compound, theory, length of the reacting V–Cl bond in the first reactant [angstrom], MBO(V–Cl) for the reacting bond in the first reactant, first reactant's Hirshfeld charge on vanadium [e]
gas-phase abstraction reaction of VCl4 with SiCl3 to give VCl3 and SiCl4, ωB97X-D3(BJ), 2.12, 1.20, 0.34